1. H$_4$OGe$_2$Br$_2$ (P3m1): r²SCAN+rVV10 ΔE$_f$ -0.48 eV/atom
2. LiBeB (P21/m): r2SCAN meta-GGA ΔE$_f$ -0.13 eV/atom
3. RhRuSb$_2$ (P2$_1$/m): r²SCAN+rVV10 ΔE$_f$ -0.39 eV/atom
4. InNa$_2$O$_2$F (Pmmn): r2SCAN meta-GGA ΔE$_f$ -2.21 eV/atom
5. LiSnO$_2$H (Pmn2$_1$): optB86b-vdW ΔE$_f$ -1.49 eV/atom
6. K2TiH6 (R32): r2SCAN meta-GGA ΔE$_f$ -0.14 eV/atom
7. Li6BeO4 (Cmcm): r2SCAN meta-GGA ΔE$_f$ -2.14 eV/atom
8. Lu3Sc3Ru2 (C2): r2SCAN meta-GGA ΔE$_f$ -0.34 eV/atom